First-principles data

r2SCAN+rVV10 gives neutral C at an interstitial site (C_i) in SnVTe4 (space group P2/m) (24-atom supercell) an electronic density of states near the Fermi level (within about 0.4 eV) of 0.586 states/eV per atom, a spin polarization around the Fermi energy of 8.06 %, a total spin moment ms of the cell of 0.572 μB and a largest on-site spin moment of 1.773 μB.
PBE gives a substitutional Zr impurity at the Ti site (Zr_Ti) in Al16Ir7Ti6 (space group Fm-3m) (sublattice concentration 1/6) an electronic density of states near the Fermi level (within about 0.4 eV) of 0.467 states/eV per atom.
PBEsol gives Cu3InO2 (space group R-3m) an electronic density of states near the Fermi level (within about 0.4 eV) of 0.083 states/eV per atom.
r2SCAN predicts that a substitutional Co impurity at the Cu site (Co_Cu) in Al3CuPt (space group P3m1) (sublattice concentration 1/6) has an electronic density of states near the Fermi level (within about 0.4 eV) of 0.189 states/eV per atom.
PBE gives Sn3Ge5 (space group P-43m) an electronic density of states near the Fermi level (within about 0.4 eV) of 0.087 states/eV per atom and a ΔH_mix from the Fd-3m end members Ge and Sn of 39.54 meV/atom.
MS2 predicts that TiNbC2 (space group P4/mmm) has an electronic density of states near the Fermi level (within about 0.4 eV) of 0.291 states/eV per atom.
PBE predicts that In3Mg (space group R-3m) has an electronic density of states near the Fermi level (within about 0.4 eV) of 0.428 states/eV per atom and an ω_max(Γ) of the simulation cell of 153.6 cm-1.
vdW-DF-C09 gives ordered PtS0.5Se1.5 (space group Pm) an electronic density of states near the Fermi level (within about 0.4 eV) of 0.235 states/eV per atom.
PBEsol predicts that a neutral Sc-on-Li antisite defect (Sc_Li) in Sc2CoLi (space group Fm-3m) (32-atom supercell) has an electronic density of states near the Fermi level (within about 0.4 eV) of 0.702 states/eV per atom.
SCAN gives a 2D form of SnPbSe3 an electronic density of states near the Fermi level (within about 0.4 eV) of 0.314 states/eV per atom.
revPBE gives NbTa2C3 (space group I4/mmm) an electronic density of states near the Fermi level (within about 0.4 eV) of 0.307 states/eV per atom.
PBEsol gives Si3Ge2Sn (space group P3m1) an electronic density of states near the Fermi level (within about 0.4 eV) of 0.112 states/eV per atom.
AM05 gives a substitutional Cl impurity at the C site (Cl_C) (next to 6 Zr) in ordered Zr0.75Ti0.25C (space group Pm-3m) (sublattice concentration 1/16) an electronic density of states near the Fermi level (within about 0.4 eV) of 0.234 states/eV per atom.
r2SCAN gives a substitutional Cu impurity at the Ir site (Cu_Ir) in IrZr2 (space group I4/mcm) (sublattice concentration 1/8) an electronic density of states near the Fermi level (within about 0.4 eV) of 1.052 states/eV per atom.
PBE predicts that a substitutional As impurity at the Si site (As_Si) in ordered Si0.5Ge0.5 (space group Iba2) (x_As = 25%) has an electronic density of states near the Fermi level (within about 0.4 eV) of 0.299 states/eV per atom.
r2SCAN+SOC predicts that a neutral C vacancy (site 1 of 3) in Ti3MoSi2C6 (space group C2) (36-atom cell) has an electronic density of states near the Fermi level (within about 0.4 eV) of 0.448 states/eV per atom.
PBEsol predicts that W substituting for V in rutile VO2 (space group P42/mnm) (1 in 8) has an electronic density of states near the Fermi level (within about 0.4 eV) of 0.496 states/eV per atom, a spin polarization around the Fermi energy of 66.61 %, a total spin moment ms of the cell of 8.865 μB and a largest on-site spin moment of 1.258 μB.
MS2 predicts that a neutral Pb vacancy defect (v_Pb) in PbSiGe2 (space group R3m) (28-atom supercell) has an electronic density of states near the Fermi level (within about 0.4 eV) of 0.252 states/eV per atom.
PBE predicts that a 2D form of SnZrTe4 has an electronic density of states near the Fermi level (within about 0.4 eV) of 0.447 states/eV per atom.
rev-vdW-DF2 gives Mg substituting for Ag (next to 2 Ag, 6 Mo and 4 Pt) in WMo3Pt2Ag2 (space group Pm) (25% Mg) an electronic density of states near the Fermi level (within about 0.4 eV) of 0.784 states/eV per atom.
PBEsol gives a substitutional Sn impurity at the Bi site (Sn_Bi) (site 2 of 3) in gamma-platinum dibismuthide (sublattice concentration 1/18) an electronic density of states near the Fermi level (within about 0.4 eV) of 0.417 states/eV per atom.
PBEsol predicts that WZrSi (space group P31m) has an electronic density of states near the Fermi level (within about 0.4 eV) of 0.800 states/eV per atom.
PBEsol predicts that CuFe2O4 (copper(II) ferrite) (space group I4_1/amd) has an electronic density of states near the Fermi level (within about 0.4 eV) of 0.802 states/eV per atom, a spin polarization around the Fermi energy of -86.79 % and a largest on-site spin moment of 1.326 μB.
WC predicts that a substitutional N impurity at the O site (N_O) (5-fold site) in SrRuO3 (monostrontium ruthenate) (space group Imma) (sublattice concentration 1/18) has an electronic density of states near the Fermi level (within about 0.4 eV) of 0.459 states/eV per atom, a spin polarization around the Fermi energy of -26.88 %, a total spin moment ms of the cell of 8.445 μB and a largest on-site spin moment of 1.285 μB.